formula, space group, system, functional, remark, result
SrCaAu2Zn2, P-3m1, -, BEEF-vdW, -, density of states within about 0.2 eV of the Fermi level 0.562 states/eV per atom
HfTa2Te6, C2/m, -, rVV10, -, density of states within about 0.2 eV of the Fermi level 0.593 states/eV per atom; shear modulus (Hill average) 19.59 GPa; Young's modulus (Hill average) 49.36 GPa; Poisson's ratio (Hill average) 0.260
B20 NiSi, -, "(001)-oriented surface, 4.5 Å film", DFT-LDA, doubtful, density of states within about 0.2 eV of the Fermi level 0.425 states/eV per atom
Rh3Al4, R-3m, "(0001)-oriented surface, 13.4 Å film", WC, -, density of states within about 0.2 eV of the Fermi level 0.474 states/eV per atom
LaCu2P2, -, "thin film exposing the (10-11) face, about 12 Å thick (on the ordered crystal's own axes), with Hf for the outermost La", DFT (PBEsol), -, density of states within about 0.2 eV of the Fermi level 0.452 states/eV per atom
Co3PtNi3, P63/m, "(0001) surface, 8.2 Å film", DFT (PBEsol), -, density of states within about 0.2 eV of the Fermi level 1.211 states/eV per atom; spin polarisation near the Fermi level -77.69 %; largest spin moment on one atom 1.868 μB
MnFe7, Cmmm, "(100)-oriented surface, 6.9 Å film", DFT (PBEsol), doubtful, density of states within about 0.2 eV of the Fermi level 1.196 states/eV per atom; spin polarisation near the Fermi level -20.72 %; largest spin moment on one atom 3.741 μB
Hf4NiSn, P4/mcc, "(101) surface, 8.4 Å film", r2SCAN+rVV10, -, density of states within about 0.2 eV of the Fermi level 1.042 states/eV per atom